{"compound": "tetragonal Cu8 Ir1 Ni2 Ru1", "space_group": "#139", "method": "HLE17", "mean density of states in a window of roughly ±0.4 eV centred on E_F [states/eV per atom]": 0.721}
{"compound": "orthorhombic Li1 Mn1 O1 Sb1", "space_group": "#51", "system": "at the lattice parameters of LiMnAsO", "method": "BEEF-vdW", "mean density of states in a window of roughly ±0.4 eV centred on E_F [states/eV per atom]": 0.241, "maximum site-projected spin moment [μB]": 2.785}
{"compound": "SnIn2Se4", "space_group": "R3m", "system": "R3m order with 10% unlike pairs", "method": "rev-vdW-DF2", "mean density of states in a window of roughly ±0.4 eV centred on E_F [states/eV per atom]": 0.277, "energy measured from that of the R-3m ordering with an unlike-pair fraction of 40% [meV/atom]": 6.686}
{"compound": "V3O", "space_group": "I-42m", "method": "PBEsol", "mean density of states in a window of roughly ±0.4 eV centred on E_F [states/eV per atom]": 0.772, "elastic stiffness constant C11 [GPa]": 232.6, "elastic stiffness constant C12 [GPa]": 97.88, "elastic stiffness constant C13 [GPa]": 147.2, "elastic stiffness constant C33 [GPa]": 338.8, "elastic stiffness constant C44 [GPa]": 90.41}
{"compound": "rhombohedral In3 S1 Se3", "space_group": "#166", "method": "TM", "mean density of states in a window of roughly ±0.4 eV centred on E_F [states/eV per atom]": 0.324}
{"compound": "tetragonal In1 Pt2 U1", "space_group": "#139", "system": "(001) in-plane biaxial strain of +3%", "method": "rev-vdW-DF2", "mean density of states in a window of roughly ±0.4 eV centred on E_F [states/eV per atom]": 1.627, "maximum site-projected spin moment [μB]": 1.612}
{"compound": "tetragonal Al1 Ga1 O1 Sc6", "space_group": "#129", "method": "LDA", "mean density of states in a window of roughly ±0.4 eV centred on E_F [states/eV per atom]": 0.988}
{"compound": "VSnS3Se", "space_group": "Ima2", "system": "+2% biaxial strain in the (001) plane, other dimensions held", "method": "HSE06", "remark": "doubtful: the cells may be in different spin or electronic states, so their differences needn't come from the stated change", "mean density of states in a window of roughly ±0.4 eV centred on E_F [states/eV per atom]": 0.224, "spin polarization near E_F [%]": 43.38, "maximum site-projected spin moment [μB]": 1.291}
{"compound": "Ni2CuAuSe8", "space_group": "C2/m", "system": "on the lattice of Ni2CuAuTe8", "method": "vdW-DF-C09", "mean density of states in a window of roughly ±0.4 eV centred on E_F [states/eV per atom]": 0.535}
{"compound": "monoclinic As1 Sb2 Se1 Y4", "space_group": "#10", "method": "r2SCAN", "mean density of states in a window of roughly ±0.4 eV centred on E_F [states/eV per atom]": 0.254}
{"compound": "orthorhombic Lu1 Se5", "space_group": "#63", "system": "(010) in-plane biaxial strain of +3%", "method": "r²SCAN+D3(BJ)", "mean density of states in a window of roughly ±0.4 eV centred on E_F [states/eV per atom]": 0.549, "strain energy E_s [meV/atom]": 14.27, "average in-plane normal stress (+ tensile, − compressive) [GPa]": 2.446}
{"compound": "monoclinic Rh1 Ti1 V1", "space_group": "#13", "system": "at 20 gigapascals", "method": "TM", "mean density of states in a window of roughly ±0.4 eV centred on E_F [states/eV per atom]": 0.932}
{"compound": "trigonal Cu2 In1 Sn1", "space_group": "#164", "system": "P-3m1 configuration, 25% heteroatomic pairs", "method": "BEEF-vdW", "mean density of states in a window of roughly ±0.4 eV centred on E_F [states/eV per atom]": 0.362}
{"compound": "rhombohedral Mn1 Sn1 Zn4", "space_group": "#160", "system": "at the lattice parameters of MnCu4Sn", "method": "PBEsol", "mean density of states in a window of roughly ±0.4 eV centred on E_F [states/eV per atom]": 0.619, "maximum site-projected spin moment [μB]": 2.889}
{"compound": "NbCo2", "space_group": "P63/mmc", "system": "-1.5% uniaxial strain along [0001]", "method": "HISS", "mean density of states in a window of roughly ±0.4 eV centred on E_F [states/eV per atom]": 0.376, "spin polarization near E_F [%]": 9.19, "maximum site-projected spin moment [μB]": 2.104}
{"compound": "trigonal C2 P2 Ti3 V1", "space_group": "#164", "system": "+3.6% [0001] uniaxial strain", "method": "r2SCAN", "mean density of states in a window of roughly ±0.4 eV centred on E_F [states/eV per atom]": 0.444, "strain energy E_s [meV/atom]": 14.21, "uniaxial tensile stress (negative in compression) [GPa]": 10.22}
{"compound": "tetragonal As1 Mn1 Ni2", "space_group": "#123", "system": "(001) in-plane biaxial strain of -0.8%", "method": "r2SCAN", "mean density of states in a window of roughly ±0.4 eV centred on E_F [states/eV per atom]": 0.564, "spin polarization near E_F [%]": -18.88, "maximum site-projected spin moment [μB]": 3.676}
{"compound": "Sc5Ge3", "space_group": "P63/mcm", "system": "+3% biaxial strain in the (0001) plane", "method": "WC", "remark": "doubtful: the average over energy may be far from the value at the Fermi level itself, and can even change the other way", "mean density of states in a window of roughly ±0.4 eV centred on E_F [states/eV per atom]": 0.772}
{"compound": "monoclinic Ag1 Co8 Ni1 Pt2", "space_group": "#10", "system": "+2% [010] uniaxial strain", "method": "PBEsol", "mean density of states in a window of roughly ±0.4 eV centred on E_F [states/eV per atom]": 1.096, "spin polarization near E_F [%]": -64.70, "maximum site-projected spin moment [μB]": 1.773, "strain energy E_s [meV/atom]": 2.018, "uniaxial tensile stress (negative in compression) [GPa]": 2.734}
{"compound": "monoclinic La1 O4 W1", "space_group": "#15", "system": "(010) in-plane biaxial strain of +2%", "method": "r2SCAN", "mean density of states in a window of roughly ±0.4 eV centred on E_F [states/eV per atom]": 0.454, "strain energy E_s [meV/atom]": 7.587, "average in-plane normal stress (+ tensile, − compressive) [GPa]": 4.274}
{"compound": "tetragonal La1 Mn1 N1 P1", "space_group": "#129", "system": "↑↓↑↓ spin stacking of (110) planes", "method": "PBEsol", "mean density of states in a window of roughly ±0.4 eV centred on E_F [states/eV per atom]": 0.584, "maximum site-projected spin moment [μB]": 0.527, "total energy relative to the ferromagnetically initialized calculation [meV per Mn atom]": 21.74}
{"compound": "hexagonal Cr3 Hf2 N6 Zr1", "space_group": "#189", "method": "TPSS", "remark": "doubtful: the average over energy may be far from the value at the Fermi level itself, and can even change the other way", "mean density of states in a window of roughly ±0.4 eV centred on E_F [states/eV per atom]": 0.669}
{"compound": "monoclinic Cu1 O8 V3", "space_group": "#12", "method": "r²SCAN+D3(BJ)", "mean density of states in a window of roughly ±0.4 eV centred on E_F [states/eV per atom]": 0.228, "spin polarization near E_F [%]": 15.95, "maximum site-projected spin moment [μB]": 0.797}
{"compound": "orthorhombic Al4 Ni1 Pt2 Rh1", "space_group": "#44", "system": "-1.6% [010] uniaxial strain", "method": "HSE06", "mean density of states in a window of roughly ±0.4 eV centred on E_F [states/eV per atom]": 0.325}
{"compound": "orthorhombic La3 Ni2 Sn7", "space_group": "#65", "method": "GAM", "mean density of states in a window of roughly ±0.4 eV centred on E_F [states/eV per atom]": 0.483}
{"compound": "orthorhombic Ge4 Hf3 Ru4", "space_group": "#71", "system": "at the lattice parameters of Hf3Ni4Ge4", "method": "PBEsol", "mean density of states in a window of roughly ±0.4 eV centred on E_F [states/eV per atom]": 0.555}
{"compound": "orthorhombic Al6 Co5", "space_group": "#71", "system": "-0.8% [100] uniaxial strain", "method": "r2SCAN", "mean density of states in a window of roughly ±0.4 eV centred on E_F [states/eV per atom]": 0.397, "strain energy E_s [meV/atom]": 0.769, "uniaxial tensile stress (negative in compression) [GPa]": -2.551}
{"compound": "cubic copper manganite", "space_group": "#227", "system": "↑↑↓↓ spin order", "method": "MS2", "mean density of states in a window of roughly ±0.4 eV centred on E_F [states/eV per atom]": 0.312, "maximum site-projected spin moment [μB]": 2.259, "energy relative to the solution from a ferromagnetic initial guess [meV per Mn atom]": 50.71}
{"compound": "trigonal Au3 Cu1 Ni2 Sn6", "space_group": "#162", "system": "P-31m configuration, 67% heteroatomic pairs", "method": "TASK", "mean density of states in a window of roughly ±0.4 eV centred on E_F [states/eV per atom]": 0.359}
{"compound": "monoclinic Pd8 Sn3", "space_group": "#12", "system": "+4.5% [100] uniaxial strain", "method": "WC", "remark": "doubtful: the average over energy may be far from the value at the Fermi level itself, and can even change the other way", "mean density of states in a window of roughly ±0.4 eV centred on E_F [states/eV per atom]": 0.472}
{"compound": "trigonal S2 Se5 Te1 Zr4", "space_group": "#156", "system": "(0001) in-plane biaxial strain of +0.75%", "method": "rev-vdW-DF2", "mean density of states in a window of roughly ±0.4 eV centred on E_F [states/eV per atom]": 0.234, "strain energy E_s [meV/atom]": 0.889, "average in-plane normal stress (+ tensile, − compressive) [GPa]": 0.837}
{"compound": "orthorhombic Hf1 Mg3 Pt6 Ti2", "space_group": "#65", "method": "MS-PBEl", "mean density of states in a window of roughly ±0.4 eV centred on E_F [states/eV per atom]": 0.420, "spin polarization near E_F [%]": 16.72, "maximum site-projected spin moment [μB]": 0.615}